formula	space group	functional	remark	energy of formation [eV/atom]
hexagonal Hf₂YB₆	P6/mmm	HSE06	doubtful: it includes the strain energy of another functional's geometry	-0.94
tetragonal In₂Cu₄TiMg	P4/mmm	SCAN	-	-0.17